Simulation summary

We ran DFT (r2SCAN) on EuHfAs2 (space group R-3m) and found that its formation energy is -1.4 eV per atom.
We ran DFT (r2SCAN) on TiTa2Au (space group P4mm) and found that its formation energy is -0.1 eV per atom.
We ran r2SCAN+rVV10 on RbErSeS (space group R3m) and found that its formation energy is -2.1 eV per atom.
We ran DFT (r2SCAN) on SrRh4P3 (space group P4/mmm) and found that its formation energy is -1.0 eV per atom.